Calculations on MoI3 adsorbed on Mo(111) with optB88-vdW//rev-vdW-DF2 (remark: the same calculation in rev-vdW-DF2 missed its lab check) yield an adsorption energy, with more negative values meaning stronger binding of -8.28 eV and an E_form (ref. Mo(s), HI(g), H2(g)) of -7.69 eV. With r2SCAN meta-GGA, we obtain for N on O's site in amorphous InGaZnO4 of low density (5.53 g/cm³) (at an O site originally bonded to Ga at 1.90 Å, Zn at 2.02 Å, In at 2.11 Å, Zn at 2.12 Å) (remark: a learned potential made the glass; not checked against measurements, and a related check on crystals missed; a single hole may be bound too weakly; one site in one model) a (+1/0) thermodynamic transition level below the conduction band edge of 0.65 eV, a (0/−1) thermodynamic transition level below the conduction band edge of 0.86 eV, a (+1/0) thermodynamic transition level above the valence band edge of 0.88 eV and a (0/−1) thermodynamic transition level above the valence band edge of 0.66 eV. With transition-state theory on HSE06-D3(BJ)//r²SCAN+rVV10 with a CCSD(T) cluster correction, we obtain for the etch step (*O)SiF3 + CH2F2(g) → *OCH2F + SiF4(g) (CH2F2 breaking the last Si-O back bond; once the site has reacted with 2 HF) on a-SiO2 surface with OH coverage of 4.1 nm⁻² (surface Si with pre-reaction bonds to F of 1.56, 1.57 and 1.57 Å and to O of 1.60 Å, of which the 1.60 Å one breaks, lateral cell area 1.45 nm²) (remark: r2SCAN+rVV10 missed its lab check on barriers; one patch of a glass that a learned potential made; one site of one small amorphous model; the surface is metastable, as it has a lower form) a log10 reaction rate (s⁻¹ per free site, from gas, 1 Torr, 25 °C) of -32.5, a log10 reaction rate (s⁻¹ per free site, from gas, 1 Torr, 250 °C) of -18.0, a log10 reaction rate (s⁻¹ per free site, from gas, 1 Torr, 600 °C) of -10.1, a base-10 logarithm of the first-order rate constant in s⁻¹ for reaction of the adsorbed reactant at 25 °C of -26.0, a base-10 logarithm of the first-order rate constant in s⁻¹ for reaction of the adsorbed reactant at 250 °C of -10.0 and a base-10 logarithm of the first-order rate constant in s⁻¹ for reaction of the adsorbed reactant at 600 °C of -1.4. With HSE06 on r²SCAN+rVV10 geometries, we obtain for a free-standing (11-20) film of 5 cation layers cut from wurtzite (P63mc) ZnO (bare) (remark: not checked against measurements; the k-mesh can miss a band edge) an ionisation energy (mean of both faces) of 7.00 eV, an electron affinity χ (two-surface average) of 4.03 eV and a calculated VBM–CBM gap (counting any surface states) of 2.98 eV. Calculations on an O atom (bonded to 3 In and 1 Zn; 2.70 Å from the defect) at an O vacancy holding one H (charge -1; as H on metal; the missing O was bonded to 2 In and 1 Zn; nearest metals In at 1.7 Å, In at 2.1 Å, Zn at 2.1 Å, In at 3.4 Å and In at 3.5 Å) in a-InGaZnO (In:Ga:Zn = 4:2:3) with r2SCAN meta-GGA (remark: not checked against measurements; a learned potential made the glass; metals trap two of the electrons, and in HSE06 such forms are almost never as stable as charge +1; without the cell's charged background, about 0.2 eV higher per unit of positive charge; with the core hole its sign may differ) yield an initial-state oxygen 1s core-electron binding energy minus its mean value in the film without defects of -0.03 eV and a ΔEB(O 1s, initial state) with respect to the same site in the defect-free cell of -0.05 eV. With transition-state theory on r²SCAN+rVV10, we obtain for the reaction WOCl4 → WOCl3* + Cl* at a full inhibitor layer of butanethiol (bound by BuSH → C4H9* + S* + ½ H2; 2.7 per nm²), less one molecule per cell, on bare W(110) surface (in-plane cell area 1.48 nm², pressure of the gas 10 Pa) (remark: not checked against measurements; an unconfirmed saddle; the product can fall back, so it assumes a further step that takes 1 s; with estimated vibrations) a log10(r_net / s⁻¹) per site at 250 °C, competing reactions neglected of 3.2, a log10(r_net / s⁻¹) per site at 400 °C, competing reactions neglected of 2.5 and a log10(r_net / s⁻¹) per site at 550 °C, competing reactions neglected of 2.0. With r²SCAN+rVV10, we obtain for a T-phase (P42/nmc) Hf0.5Zr0.5O2 (112) film with 8 layers of metal ions and vacuum on both sides (indices based on a 3.6 × 3.6 × 5.2 Å unit cell, alternating Hf/Zr layers, 3 substitution(s) of 2 F for one O per 37 Å² on each side) (remark: not checked against measurements; the film left that phase as it relaxed, and what it became depends on the search; rough, as the bare film leaves this phase) a reaction energy relative to the bare film per O replaced by 2 F, consuming HF and releasing H2O (negative if favorable) of -2.245 eV. With ωB97M-V//r²SCAN+rVV10, we obtain for the reaction Si-H* + aniline → Si-NHPh* + H2 on H/Si(110) (1 H on each first-layer Si) (1.25 nm² surface unit cell) (remark: r2SCAN+rVV10 missed its lab check on barriers) a surface reaction barrier starting from the adsorbed state of 2.44 eV and an ETS − E(separated reactants) of 1.86 eV.